First-principles data

Q: What does DFT (PBEsol) give for MgCd2Te3 [Imm2]?
A: The electron effective mass is 0.10 m_0.

Q: What does DFT (PBEsol) give for Sc₂Ga₃AlN₆ [P3m1]?
A: The electron effective mass is 0.42 m_0.

Q: What does GFN1-xTB (tight binding) give for GeSi₅N₈ [Pm] (+1.5% isotropic strain within the (001) plane)?
A: The electron effective mass is 0.96 m_0.

Q: What does DFT-LDA give for Ge₃N₄ [P31c] (uniaxial strain ε = +2.4% along [0001])?
A: The electron effective mass is 0.26 m_0.

Q: What does DFT (PBEsol) give for Ge₃Si₃N₈ [R3] (+1% isotropic strain within the (10-10) plane)?
A: The electron effective mass is 0.34 m_0.

Task: estimate the BLYP result for MgSn2O5 [Cmcm] (at 5 GPa).
Answer: electron effective mass 0.28 m_0

Q: What does DFT (PBEsol) give for HfTiO4 [Pmmn] (at 2 GPa)?
A: The electron effective mass is 0.90 m_0.

Q: What does mBJ give for MgCd₂ZnS₄ [P3m1] (uniaxial strain ε = +0.8% along [11-20])?
A: The electron effective mass is 0.32 m_0.